{"compound": "MoN (molybdenum mononitride)", "space_group": "#194", "system": "neutral interstitial N (Nᵢ), Mo-rich limit, 32-atom supercell", "method": "MACE-MPA-0 (machine-learned potential)", "formation energy [eV]": 4.53}
{"compound": "V₂RuCoSi₂", "space_group": "#31", "method": "MACE-MPA-0 (machine-learned potential)", "remark": "without LO-TO splitting", "ω_max(Γ) [cm^-1]": 425}
{"compound": "NaTiAsCl", "space_group": "#160", "system": "(11-20) face, slab thickness = 7.0 Å", "method": "LDA", "IP [eV]": 3.38}
{"compound": "Hf₃ZrO₈", "space_group": "#10", "system": "neutral Hf monovacancy (V_Hf) (site 2 of 2), 24 atoms per supercell", "method": "GGA-PBEsol", "computed largest eigenvalue gap in the neighborhood of the Fermi level [eV]": 3.153, "computed E_gap (HOMO-LUMO) [eV]": 0.000}
{"compound": "Sr₂CuAsO₆", "space_group": "#225", "system": "In substitutional on As (In_As), on 1 of 4 sublattice sites", "method": "GGA-PBEsol", "remark": "doubtful", "density of electronic states g(E) within roughly 0.4 eV on either side of the Fermi level [states/eV per atom]": 0.528}
{"compound": "Pt₈GeSi₃", "space_group": "#12", "system": "Ga substitutional on Si (Ga_Si) (site 1 of 2), 11.1% Ga substitution", "method": "r²SCAN", "density of electronic states g(E) within roughly 0.4 eV on either side of the Fermi level [states/eV per atom]": 0.273}
{"compound": "LuScTi₂O₇", "space_group": "#5", "system": "vanadium substitutional on Ti, 25% V substitution", "method": "HSE", "remark": "doubtful", "computed largest eigenvalue gap in the neighborhood of the Fermi level [eV]": 2.840}
{"compound": "KYS2", "space_group": "R-3m", "system": "(11-20) surface, 8.1 Å film", "method": "HSE", "computed smallest valence-to-conduction band gap at the same k-point [eV]": 3.501}
{"compound": "HfSSe", "space_group": "P2/m", "method": "rev-vdW-DF2", "computed bandgap [eV]": 0.42}
{"compound": "AgAsO₂", "space_group": "#5", "system": "(001) face, slab thickness = 12.6 Å", "method": "AM05", "IP [eV]": 5.04}
{"compound": "WRu", "space_group": "#166", "system": "(11-20) face, slab thickness = 5.5 Å", "method": "r²SCAN+SOC", "remark": "doubtful: it includes the strain energy of another functional's geometry", "γ_surf [J m-2]": 2.92}
{"compound": "B2 ZrRu", "system": "neutral Ru monovacancy (V_Ru), 32 atoms per supercell", "method": "r²SCAN", "density of electronic states g(E) within roughly 0.4 eV on either side of the Fermi level [states/eV per atom]": 0.356}
{"compound": "HfTiO₄ (hafnium titanate)", "space_group": "#12", "system": "(100) face, slab thickness = 5.0 Å", "method": "GGA-PBEsol", "E_vac − E_CBM [eV]": 3.25}
{"compound": "AlPb", "space_group": "#12", "system": "(100) face, slab thickness = 10.6 Å", "method": "GGA-PBEsol", "γ_surf [J m-2]": 0.56}
{"compound": "monoclinic NaOH", "space_group": "P21/m", "system": "(010) surface, 10.1 Å film", "method": "r²SCAN+D4", "remark": "doubtful: it includes the strain energy of another functional's geometry", "γ_surf [J m-2]": 0.56}
{"compound": "Pb₂SSe", "space_group": "#129", "system": "(100) face, slab thickness = 4.3 Å", "method": "HSE", "IP [eV]": 5.24}
{"compound": "WGe2", "space_group": "I4/mmm", "system": "(110) surface, 11.7 Å film", "method": "GGA-PBEsol", "avg. NN distance rNN [Å]": 2.586, "height difference between the highest and lowest nuclei in the film [Å]": 9.593, "shortest nearest-neighbor distance [Å]": 2.535}
{"compound": "KNa", "space_group": "#221", "method": "revPBE+D3", "atomic volume [Å³/atom]": 55.2}
{"compound": "NaSnS₂", "space_group": "#166", "system": "(11-20) face, slab thickness = 7.7 Å", "method": "GGA-PBEsol", "γ_surf [J m-2]": 0.20}
{"compound": "Mg4Zn3O7", "space_group": "R3m", "method": "SevenNet-0 (machine-learned potential)", "Hill shear modulus [GPa]": 70.14, "isotropic Young's modulus in the Voigt–Reuss–Hill (VRH) scheme [GPa]": 182.7, "elastic modulus C11 [GPa]": 265.0, "elastic modulus C12 [GPa]": 103.5, "elastic modulus C13 [GPa]": 92.76, "elastic modulus C33 [GPa]": 275.9}
{"compound": "Li₂GeSeS₂", "space_group": "#9", "method": "GGA-PBEsol", "mh* (harmonic average over directions) [mₑ]": 1.285}
{"compound": "t-zirconia", "system": "(100) face, slab thickness = 5.4 Å", "method": "GGA-PBE", "remark": "doubtful: it includes the strain energy of another functional's geometry", "γ_surf [J m-2]": 1.54, "experiment": "ZrO2 (tetragonal, P42/nmc): mean surface energy 0.9 J/m² (nanostructure, surface enthalpy, nanocrystalline samples, area from XRD crystallite size, oxide melt solution calorimetry)"}
{"compound": "GeBiSbTe₄", "space_group": "#160", "system": "ultrathin sheet, 1L nanosheet", "method": "r²SCAN+rVV10", "remark": "doubtful", "IP [eV]": 5.13}
{"compound": "Ge3Si3N8", "space_group": "R3", "system": "C substituting for N (next to 3 Si), 1 in 16", "method": "GGA-PBEsol", "ΔE_sub [eV]": 2.93}
{"compound": "gamma-HMnO2", "space_group": "P21/c", "method": "LDA", "max. atomic spin moment ms [μB]": 3.733}
{"compound": "Pb5SnS3Se3", "space_group": "P1", "system": "Br substituting for S (next to 5 Pb and 1 Sn), 1 in 6", "method": "GGA-PBEsol", "remark": "doubtful", "ΔE_sub [eV]": 0.04}
{"compound": "CuAlTe2", "space_group": "I-42d", "system": "(110) surface, 8.5 Å film", "method": "GGA-PBEsol", "E_vac − E_CBM [eV]": 4.20}
{"compound": "Pt2Mo-type VNi₂", "method": "PW91", "computed bandgap [eV]": 0.00}
{"compound": "Li4C2P3N", "space_group": "Amm2", "method": "PET-OMat-S (machine-learned potential)", "Hill shear modulus [GPa]": 6.51, "isotropic Young's modulus in the Voigt–Reuss–Hill (VRH) scheme [GPa]": 17.88, "highest Γ-point phonon frequency of the simulation cell [cm^-1]": 1828, "Li₂CN₂–Li₂CP₂ mixing energy (I4/mmm endmembers as reference) [meV atom⁻¹]": 25.25, "isotropic Poisson ratio (VRH)": 0.372, "speed of sound (longitudinal, polycrystalline) [km/s]": 5.022}
{"compound": "MoS2", "system": "Fe substituting for Mo in a sheet, 25% Fe", "method": "LDA", "vertical height h between the lowest and highest atoms [Å]": 3.140, "average bond length at the dopant site (6 nearest neighbors) [Å]": 2.296, "per-atom area change ΔA/A0 [%]": -0.819}
{"compound": "NbSe₂ (niobium diselenide)", "space_group": "#194", "system": "ultrathin sheet, N = 4 layers", "method": "PBE+D3(BJ)", "density of electronic states g(E) within roughly 0.2 eV on either side of the Fermi level [states/eV per atom]": 0.682}
{"compound": "CaAgP", "space_group": "#189", "system": "(10-10) face, slab thickness = 12.2 Å", "method": "GGA-PBE", "avg. NN distance rNN [Å]": 2.715, "height difference between the highest and lowest nuclei in the film [Å]": 11.06, "shortest nearest-neighbor distance [Å]": 2.578}